* Pt4Pd5Zn in Pmmm, (110) slab, slab thickness = 6.7 Å: PET-MAD-S 1.6 (machine-learned potential) surface energy 1.61 J/m2
* AuAsO3 in C2/m, (100) slab, slab thickness = 4.8 Å: DFT (LDA) (remark: doubtful: it includes the strain energy of another functional's geometry) surface energy 0.88 J/m2
* Cs2TlSb in P2_1/m, (010) slab, slab thickness = 4.7 Å: MS0 (remark: doubtful: it includes the strain energy of another functional's geometry) surface energy 0.17 J/m2
* TaAu5 in P-62m, (10-10) slab, slab thickness = 4.3 Å: HSE12s (remark: doubtful: it includes the strain energy of another functional's geometry) surface energy 1.38 J/m2